Compound, System, Theory, Remark, ΔBE(Ru 3d5/2) vs. the substrate peak [eV]
clean RuAl(110), "surface Ru atom (bonded to 6 Al and 4 Ru, and to C and Si of the adsorbate; 0.2 Å above the adsorbate-free surface's top heavy atom) beside reacted SiHMe3 (split into C2H6Si (on Ru), H (on Ru) and CH3 (on Ru)), surface coverage 1.00 nm⁻²", PBEsol ΔSCF on r²SCAN+rVV10 geometries, "its lab check passed, but had no case like this; other products may be lower", 0.37